Simulation summary

In₁₁GdGe₆Te₃₅Se (No. 1) / r2SCAN+rVV10 / average volume per atom: 37 Å³ per atom